| Crystal | Symmetry | Method | Computed band gap [eV] |
|---|---|---|---|
| monoclinic In7GaAl2P6As4 | C2 | M06-2X | 3.8 |
| InGa5Sb3As3 | Pmm2 | DFT (r2SCAN) | 0.0 |